Simulation summary

r2SCAN run on SrCa2ZnN (space group P4/mmm) finished: electronic density of states near the Fermi level (within about 0.4 eV) = 0.649 states/eV per atom
HISS+SOC run on MgLaNiAl (space group Cmc2_1), (110) surface, 11.9 Å thin film finished: calculated band-gap energy = 0.0 eV